crystal & symmetry & method & result \\
\hline
MgGaAlGe & Pm & DFT-r2SCAN & interband ε2 (0.5 eV) 33; interband ε2 (0.75 eV) 36; interband ε2 (1 eV) 33; interband ε2 (1.25 eV) 57; interband ε2 (1.5 eV) 57; interband ε2 (2 eV) 53 \\
TiMo5Si2 & P-4m2 & DFT-r2SCAN & mean interband ε2 from 800 to 2500 nm 44 \\
Sc5Co2Ag & I4/mcm, no. 140 & DFT-r2SCAN & mean Bader basin volume (Sc) 13.4 Å³; mean Bader basin volume (Co) 26.3 Å³; mean Bader basin volume (Ag) 32.9 Å³ \\
CrP2O8 & C2/c, no. 15 & DFT-r2SCAN & elastic constant (C11) 172 GPa; elastic constant (C12) 9.2 GPa; elastic constant (C13) 38.1 GPa; elastic constant (C22) 98.5 GPa; elastic constant (C23) -27.1 GPa; elastic constant (C33) 90.3 GPa \\
Sr3IO7 & Cm, no. 8 & DFT-r2SCAN & electron mass (along b) 46 m_e \\
LiMgPdSn-type VFeCoAl & - & DFT-r2SCAN & mean Bader basin volume (V) 9.7 Å³; mean Bader basin volume (Fe) 15.8 Å³; mean Bader basin volume (Co) 15.8 Å³; mean Bader basin volume (Al) 5.8 Å³ \\
Sr3RuN3 & Cmcm, no. 63 & DFT-r2SCAN & mean Bader basin volume (Sr) 18.2 Å³; mean Bader basin volume (Ru) 22.3 Å³; mean Bader basin volume (N) 17.2 Å³ \\
YAg(SO4)2 & P2_1/m, no. 11 & r²SCAN with spin–orbit coupling & r2SCAN gap with the coupling 3.59 eV \\
Tl2CeCu2Se4 & C2/m, no. 12 & r²SCAN+rVV10 shifted to the HSE06 gap & calculated onset above band gap 0.27 eV; onset of direct absorption at 10 per μm 1.95 eV; direct absorption at 589 nm 17 per μm; efficiency of an ideal solar cell 0.5 μm thick by direct absorption 23.9 % \\
BaGa4 & I4/mmm, no. 139 & DFT-r2SCAN & states at the Fermi level per eV per atom of its element (Ba 5d) 0.18; states at the Fermi level per eV per atom of its element (Ga 4s) 0.040; states at the Fermi level per eV per atom of its element (Ga 4p) 0.21 \\
Cs4HSeBr & I4mm, no. 107 & r²SCAN+rVV10 & formation energy -1.20 eV/atom \\
Ti2V2Mn & I4/mmm, no. 139 & DFT-r2SCAN & nearest neighbours (V–V) 2.49 Å; nearest neighbours (Ti–Mn) 2.70 Å \\
V-phase Sc2AlSi2 & - & DFT-r2SCAN & nearest neighbours (Si–Si) 2.35 Å; nearest neighbours (Al–Si) 2.60 Å; nearest neighbours (Sc–Si) 2.72 Å \\
TiGeTe3 & Pnma, no. 62 & r²SCAN+rVV10 & states at the Fermi level per eV per atom of its element (Ti 3d) 0.23; states at the Fermi level per eV per atom of its element (Ge 4s) 0.011; states at the Fermi level per eV per atom of its element (Ge 4p) 0.016; states at the Fermi level per eV per atom of its element (Te 5s) 0.001; states at the Fermi level per eV per atom of its element (Te 5p) 0.043 \\
Sr2ZnGe2Si & P6_3/mmc, no. 194 & DFT-r2SCAN & calculated band gap 0.00 eV \\
Hf2ZnN & R-3m, no. 166 & DFT-r2SCAN & reflectance (450 nm) 54 %; reflectance (550 nm) 55 %; reflectance (633 nm) 54 %; reflectance (650 nm) 54 % \\